Simulation summary

Crystal & Space group & System & Theory & Remark & Net p spin on the atom (in its PAW sphere) [electrons] \\
\hline
monoclinic zirconium(IV) oxide & - & Cr_Zr, charge +1, spin 1/2, about C1 symmetry, nucleus: O with 1 Cr at 1.62 Å and 2 Zr at 2.43 to 2.58 Å, 1.62 Å from the atom with the most spin & HSE06 & - & -0.150 \\
HfO2 & Pca21 & Mg on Hf's site next to Ti on Hf's site, charge -1, spin 1/2, about C1 symmetry, nucleus: O with 2 Hf at 2.00 to 2.08 Å and 1 Mg at 2.14 Å, 2.66 Å from the atom with the most spin & HSE06 & this charge is never the stable one; the electron may be partly the host's own & 0.035 \\
cubic yttrium sesquioxide & - & Cl_O, charge 0, spin 1/2, about C1 symmetry, nucleus: O with 4 Y at 2.21 to 2.28 Å, 4.18 Å from the atom with the most spin & HSE06 & - & 0.015 \\
hafnium(IV) silicate (HfSiO₄) & I4₁/amd & B_Si-Si_Hf pair, charge -2, spin 1/2, about Cs symmetry, nucleus: O with 1 Si at 1.61 Å and 1 Hf at 2.10 Å, 2.37 Å from the atom with the most spin, mean of 2 alike & HSE06 & - & 0.029 \\
hexagonal germanium(IV) oxide & - & Hf_Ge-V_O pair, charge +1, spin 1/2, about C1 symmetry, nucleus: O with 2 Ge at 1.74 to 1.78 Å, 1.78 Å from the atom with the most spin & HSE06 & this charge is never the stable one & 0.106 \\
aluminium nitride (AlN) & - & Zn_Al-Zn_Al pair, charge -1, spin 1/2, about Cs symmetry, nucleus: N with 3 Al at 1.85 to 1.88 Å and 1 Zn at 2.00 Å, 3.21 Å from the atom with the most spin, mean of 2 alike & HSE06 & - & 0.042 \\
alpha-aluminum(III) oxide & R3̄c & Ca_Al-V_O pair, charge 0, spin 1/2, about C1 symmetry, nucleus: O with 4 Al at 1.87 to 2.04 Å, 1.95 Å from the atom with the most spin & HSE06 & - & 0.019 \\
cassiterite (tin(IV) oxide) & - & F_O-Zn_Sn pair, charge 0, spin 1/2, about Cs symmetry, nucleus: O with 2 Sn at 2.14 to 2.16 Å and 1 Zn at 2.30 Å, with the most spin & HSE06 & - & 0.727 \\